Compound	Symmetry	System	Functional	Result
δ′-niobium nitride	P63/mmc, #194	F substitutional on N (F_N), 1-in-18 replacement	LDA	D(E) averaged from about 0.4 eV below to about 0.4 eV above EF 0.260 states/eV per atom
Au6CuIn2	P42/mnm, #136	(110) surface plane, 12.5 Å thick	AM05	work function φ 4.45 eV
Sn7GeSi6	R3m, #160	Pb substitutional on Sn (Pb_Sn) (site 6 of 7), 1-in-21 replacement	HSE06	D(E) averaged from about 0.4 eV below to about 0.4 eV above EF 0.104 states/eV per atom
Ga3AlN3As	Cm, #8	-	r2SCAN	lattice parameter a 12.54 Å; b 3.353 Å; c lattice constant 5.874 Å